Simulation summary

Crystal; Space group; Case; Method; Remark; Result
ScTi2N2; Immm; (103) surface; RPBE; on (103), next to Sc and Ti; "DFT-RPBE N2 dissociation barrier relative to the adsorbed molecule 0.64 eV; RPBE dissociative adsorption energy of N2 (adjacent fragments) -1.46 eV"
Co3Ni8 (113); C2/m; -; RPBE; on (113), next to Co and Ni; "DFT-RPBE N2 dissociation barrier relative to the adsorbed molecule 2.19 eV; RPBE energy barrier for dissociative chemisorption of N2(g) 2.00 eV; RPBE dissociative adsorption energy of N2 (adjacent fragments) 0.25 eV; RPBE transition-state energy for N2 dissociation 2 eV"